HSE06, as a correction to r2SCAN+rVV10 predicts that the NaTlF4 (10-10) surface in #186 has a HSE06 ionisation potential (IP) of 10.42 eV and an EA (HSE06) of 5.98 eV.
r2SCAN, with HSE06's ε∞ predicts that Gd2MgHfO6 in P21/m has a low-frequency dielectric constant of 23.0.
DFT (r2SCAN) gives the Sc2InGa2 (301) surface in #127 a surface energy σ of 1.25 J m-2.
hybrid DFT (HSE06) gives KLa2InO5 in #140 a computed lowest direct bandgap of 3.99 eV.